Computed values

Calculations on tetragonal WFe$_{2}$Al(110) (P4/mmm) (film 4.0 angstroms in thickness) with r²SCAN+SOC yield a work function of 4.55 eV.